Simulation summary

aluminum arsenide AlAs, O interstitial (O_i), charge -2, no free-carrier scattering, 1e20 defects/cm³ / r2SCAN + T-matrix and Boltzmann transport (remark: this method missed its lab check on dopants that give free carriers; the defect's scattering is probably a little low) / relative reduction in κ_ph (300 K): 66 % / increase in thermal resistivity at 300 K: 20 m K/kW
BuNH2 adsorbed on bare Mo(110), coverage 0.89 per nm², intact / r2SCAN+rVV10 / deformation energy of the surface: 0.10 eV / deformation energy of the adsorbate: 0.06 eV / interaction energy of the deformed adsorbate and surface: -1.81 eV / dispersion component of the adsorption energy from the nonlocal correlation functional: -0.48 eV
γ-TiH (space group P4_2/mmc), r2SCAN structure / LAK (remark: the lattice has imaginary phonons at 295 K in one or more functionals) / G/A (ballistic) across (001): 0.693 ×10¹⁵ S/m² / G/A (ballistic) across (100): 0.335 ×10¹⁵ S/m² / G/A (ballistic) across (110): 0.340 ×10¹⁵ S/m² / G/A (ballistic) across (101): 0.493 ×10¹⁵ S/m² / G/A (ballistic) across (111): 0.441 ×10¹⁵ S/m²
zinc indium gallium oxide ZnInGaO4 (space group R3m), Mg atom occupying an In lattice site (MgIn) / DD-RSH-CAM / shortest Mg–O bond length, q = +1: 2.01 Å / Δr(Mg) from the lattice site, q = +1: 0.23 Å / shortest Mg–O bond length, q = 0: 1.99 Å / Δr(Mg) from the lattice site, q = 0: 0.28 Å / shortest Mg–O bond length, q = -1: 2.17 Å / Δr(Mg) from the lattice site, q = -1: 0.00 Å
bare RuO2 (110) substrate, surface Ru atom (bonded to 5 O; 1.4 Å below the surface's top heavy atom; one of 6 alike) / r2SCAN+rVV10 / Ru-O bond length (min): 1.85 Å / maximum bond distance r_max(Ru–O): 1.98 Å
Ru-Al compound RuAl (space group Pm-3m), under a constant hydrostatic tension of 2 GPa, in shear on (110) along [001], other stresses relaxed, stress and strain counted from the hydrostatic state / r2SCAN (remark: run without spin, though a magnetic state lies lower at the highest stress; past the first instability in r2SCAN) / d(Ru–Al) of the most stretched bond at shear strain γ = 21%: 2.941 Å / d(Ru–Al) of the most stretched bond at shear strain γ = 22.7%: 2.974 Å / d(Ru–Al) of the most stretched bond at shear strain γ = 24.5%: 3.010 Å / d(Ru–Al) of the most stretched bond at shear strain γ = 28%: 3.079 Å
glassy Ga2O3, O atom (bonded to 3 Ga; 3.48 Å from the defect) at interstitial H (charge -1; as H on metal; nearest metals Ga at 1.6 Å, Ga at 2.5 Å, Ga at 2.6 Å, Ga at 2.8 Å and Ga at 3.7 Å) / HSE06 on r2SCAN geometries (remark: such values missed their lab check; a learned potential made the glass; usually not the lowest form at this charge; includes a lasting rearrangement of the glass) / NQCC C_Q for ¹⁷O: 5.46 MHz
Si, substitutional Cu impurity (CuSi), in its lowest form at each charge / DD-r2SCAN (remark: the spin is unsure) / trap level E_t − E_v (0/1-): 0.45 eV / shift per unit pressure of the (0/-1) defect level measured from the valence band edge, E_T − E_V: -5 meV/GPa / d(E_C − E_T)/dp, 0/-1 level: -12 meV/GPa; vs experiment: Si (Fd-3m): defect level above the valence band = 0.24 eV (for Cu, acceptor)